Computed values

Crystal, Symmetry, Case, Method, Remark, Result
La2Zr2Se7, Fd-3m, -, r²SCAN, -, volume per atom 29 Å³/atom
Mg2GeSiO6, Cc, -2.4% uniaxial strain along [001], r²SCAN, -, "ΔE vs. the undeformed cell 4.457 meV atom⁻¹; uniaxial stress (+ tensile, − compressive) -5.372 GPa"
LiLa2NbO6, P21/c, -1.2% biaxial strain in the (001) plane, HSE, -, computed direct band gap 5.261 eV; ΔE vs. the undeformed cell 2.111 meV atom⁻¹; mean biaxial stress (tension positive) -1.989 GPa
AgAuZnGeTe4, I-4, -, BEEF-vdW, -, electronic DOS in a window of about ±0.2 eV centered on the Fermi energy 0.141 states/eV per atom
SrCoPdO6, P-31m, -, PET-OMat-S (machine-learned potential), -, volume per atom 13 Å³/atom
NbMoCo6, P4/mmm, -, OFR2, -, net magnetic moment μ 0.5 μB/atom
SrInAgSSe2, Cmcm, -, SevenNet-0 (machine-learned potential), -, incompressibility 42 GPa
Cu2AlGaO4, P-6m2, -, LDA, -, computed direct band gap 2.203 eV
yttrium monoaluminate perovskite, -, -, r²SCAN, -, reciprocal of the direction-averaged inverse hole effective mass 1.048 m0
PtS2Cl6, P-1, at 4 GPa, r²SCAN+D3(BJ), doubtful, reciprocal of the direction-averaged inverse hole effective mass 2.007 m0
SrLiAs, P63/mmc, -, GGA-PBEsol, -, cell parameter a 4.464 Å; length of lattice vector c 8.040 Å; calculated density 4.057 g/cm³; avg. NN distance rNN 2.808 Å
ordered Bi2Se1.5Te1.5, R3m, -, HSE06+D3, -, computed band-gap energy 0.7 eV